Si: the Si(001) surface with 1 F, 1 Ge and 1 H added, and 1 Si removed, structure 1ad5b3 / r2SCAN / energy difference ΔE with respect to the starting configuration: -0.41 eV